DFT (LDA) gives Ba2GaAl4Si3 [P-4m2] (remark: doubtful) a density of states within about 0.4 eV of the Fermi level of 0.348 states/eV per atom.
OFR2 gives Zr4PtGa [P4/mcc] a density of states within about 0.4 eV of the Fermi level of 1.222 states/eV per atom.
AM05 gives rock salt zirconium nitride a density of states within about 0.4 eV of the Fermi level of 0.332 states/eV per atom.
DFT-HSE06 predicts that Mo incorporated on the Ta sublattice (Mo_Ta) in TaPd [P4/nmm] (1/16 substitution) has a density of states within about 0.4 eV of the Fermi level of 0.454 states/eV per atom.
HISS gives ordered Sn0.5Ge6.5C [Cm] a density of states within about 0.4 eV of the Fermi level of 0.049 states/eV per atom.
DFT (LDA) predicts that Ba incorporated on the Nb sublattice (Ba_Nb) in δ′-niobium nitride [P6_3/mmc] (1/24 substitution) has a density of states within about 0.4 eV of the Fermi level of 0.262 states/eV per atom.
DFT-HSE06 predicts that neutral N on the C site (N_C) in Ti3CrCN3 [R3m] (calculated in a cell of 32 atoms) has a density of states within about 0.4 eV of the Fermi level of 0.230 states/eV per atom, a spin polarisation near the Fermi level of -30.44 %, a net spin moment of the cell of 8.919 μB and a largest spin moment on one atom of 2.439 μB.
DFT-r2SCAN gives Cu substituting for Ni in ScPd2Ni [P4/mmm] (12.5% Cu) a density of states within about 0.4 eV of the Fermi level of 0.610 states/eV per atom, a spin polarisation near the Fermi level of -39.97 % and a largest spin moment on one atom of 0.391 μB.
r2SCAN+SOC predicts that Ta incorporated on the Hf sublattice (Ta_Hf) in ordered Hf0.5Zr0.5N [P-6m2] (with 8.33% tantalum) has a density of states within about 0.4 eV of the Fermi level of 0.256 states/eV per atom.
DFT-r2SCAN gives neutral interstitial O (O_i) in Nb2Cr [I4/mmm] (calculated in a cell of 27 atoms) a density of states within about 0.4 eV of the Fermi level of 0.929 states/eV per atom.
LDA (VWN) predicts that Mg2RhAl3 [R-3m] has a density of states within about 0.4 eV of the Fermi level of 0.346 states/eV per atom.
SG4 gives W2VMoS2Te5Se [P1] a density of states within about 0.4 eV of the Fermi level of 0.444 states/eV per atom.
rev-vdW-DF2 predicts that orthorhombic copper germanium selenide has a density of states within about 0.4 eV of the Fermi level of 0.209 states/eV per atom.
DFT-HSE06 gives a neutral W monovacancy (V_W) in Ta5W [Cmmm] (calculated in a cell of 24 atoms) a density of states within about 0.4 eV of the Fermi level of 0.915 states/eV per atom.
DFT-PBEsol gives a neutral Co monovacancy (V_Co) (next to 8 Co and 4 Ir) in TaIrCo6 [P4/mmm] (calculated in a cell of 32 atoms) a density of states within about 0.4 eV of the Fermi level of 1.410 states/eV per atom, a spin polarisation near the Fermi level of -0.81 %, a net spin moment of the cell of 13.58 μB and a largest spin moment on one atom of 0.800 μB.
DFT-HSE06 predicts that Cr substituting for V in ZrV4Mo [F-43m] (1 in 16) has a density of states within about 0.4 eV of the Fermi level of 0.873 states/eV per atom.